According to DFT-HSE06, the monoclinic Ir2MnTe6 (010) surface in No. 12 (7.9 Å thin film) has a WF of 4.99 eV.

At the optB88-vdW level, the (010) surface of Al2AsSb in R-3m (5.7 Å film) shows a WF of 4.21 eV.

At the vdW-DF3-opt2 level, the hexagonal IrPd5 (11-20) surface in No. 187 (6.8 Å thin film) shows a WF of 5.13 eV.

According to rev-vdW-DF2, the cubic TaTcIrAl (110) surface in No. 216 (6.5 Å thin film) has a WF of 4.95 eV.

At the DFT-r2SCAN level, tungsten on the tantalum site in a sheet of TaMoS2Te2 (1 out of 6) (remark: doubtful) shows a WF of 4.89 eV.

According to DFT-PBEsol, the orthorhombic MnBiSe2Br (001) surface in No. 62 (12.7 Å thin film) (remark: not the ground state) has a WF of 3.96 eV.

According to HSE03, a (110) slab of MnBiO4 (approximately 8 Å thick, indexed in the unit cell of the ordered structure) (remark: doubtful) has a WF of 6.65 eV.

According to HSEsol, the cubic Ca6Mg2N (111) surface in No. 225 (11.8 Å thin film) has a WF of 3.40 eV.

According to HSE06+D3(BJ), a sheet of ZrSnS2Te2 in Pm (1 layer) (remark: doubtful) has a WF of 5.58 eV.

According to DFT-r2SCAN, the rhombohedral Fe3Ga2 (10-11) surface in No. 166 (4.2 Å thin film) has a WF of 4.43 eV.

At the HSEsol level, the trigonal NbTi2C3 (11-20) surface in No. 164 (9.2 Å thin film) shows a WF of 3.92 eV.

At the rVV10 level, the tetragonal Mg3RhAg2 (101) surface in No. 123 (9.1 Å thin film) shows a WF of 3.94 eV.